[SevenNet-0 (machine-learned potential)] Sc2InAlO6 (R3): lowest q = 0 optical phonon frequency ν_opt (minus sign if imaginary) = 158.5 cm⁻¹
[MACE-MPA-0 (machine-learned potential)] Sr2ZrTiO6 (Amm2): lowest q = 0 optical phonon frequency ν_opt (minus sign if imaginary) = -234.3 cm⁻¹
[PET-MAD-S 1.6 (machine-learned potential)] Sc₂AlN₃ (C2/m): lowest q = 0 optical phonon frequency ν_opt (minus sign if imaginary) = 114.2 cm⁻¹
[PET-MAD-S 1.6 (machine-learned potential)] ordered InP₀.₂₅As₀.₅Sb₀.₂₅ (Pm): lowest q = 0 optical phonon frequency ν_opt (minus sign if imaginary) = 36.73 cm⁻¹